First-principles data

WMoC (Pnc2), F_C (next to 4 Mo and 2 W), with 25% fluorine / r²SCAN / cell length a 5.302 Å / b-axis length 4.723 Å / c-axis length 6.232 Å / average nearest-neighbor distance at the 6-coordinate dopant site 2.315 Å / ΔV_atom/V_atom 4.271 %
(001)-oriented alpha-molybdenum digermanide surface, 17.1 Å thin film / GGA-PBEsol / specific surface energy 2.44 J m⁻²
FeB-type titanium monoboride, Hf_Ti, with 12.5% hafnium / GGA-PBEsol / cell length a 6.122 Å / b-axis length 3.057 Å / c-axis length 4.579 Å / average nearest-neighbor distance at the 7-coordinate dopant site 2.429 Å / ΔV_atom/V_atom 2.967 %
(001)-oriented ordered PdSi0.5Ge0.5 surface (P21), 5.4 Å thin film / PET-OMat-S (machine-learned potential) / specific surface energy 0.68 J m⁻²
BiSbSe3 (R3m) / HSEsol / computed minimum direct band gap 0.479 eV
(010)-oriented TiMoGe2 surface (P-6m2), 4.5 Å thin film / GGA-PBE / mean nearest-neighbour (NN) spacing 2.560 Å / vertical distance between the film's topmost and bottommost nuclei 2.989 Å / min. internuclear distance 2.305 Å
LuSi2NbO8 (I-4m2) / SevenNet-l3i5 (machine-learned potential) / K0 215 GPa
(100)-oriented Fe3Co surface (Pmma), 7.9 Å thin film / GGA-PBEsol / specific surface energy 2.79 J m⁻²
(11-20)-oriented ordered Ga0.5Al0.5N surface (P3m1), 4.7 Å thin film / GGA-PBE / EA 3.80 eV
(001)-oriented cotunnite-type calcium fluoride surface, 13.9 Å thin film / DFT-LDA / EA 1.40 eV
(110)-oriented NbRu2Al surface (P4/mmm), 8.7 Å thin film / GGA-PBEsol (remark: doubtful: it includes the strain energy of another functional's geometry) / specific surface energy 2.48 J m⁻²
PtAl, (001)-oriented film, thickness ≈ 7 Å, Ni substituted for the outermost Al / GGA-PBEsol / mean nearest-neighbour (NN) spacing 2.508 Å / distance between the outermost atomic planes 5.346 Å / distance from a substituted site to the nearest host atom in the film 2.547 Å
ordered W0.25Mo0.75Te2 (P-6m2), Vac_Te^{×} (site 4 of 4), 36-atom cell, chemical potentials of the pure elements / rVV10 / ΔEf 1.91 eV
Tl3AsSe2S (Cm) / r²SCAN / maximum phonon frequency at Γ (simulation cell) 342.1 cm⁻¹ / excess enthalpy over a mechanical mixture of R3m Tl3AsS3 and R3m Tl3AsSe3 1.913 meV atom⁻¹
Al2ZrO5 (Cmcm) / HSE06@PBE / computed band-gap energy 6.75 eV
(110)-oriented HfIrSi2 surface (Pmn21), 9.9 Å thin film / GGA-PBE / work function 4.70 eV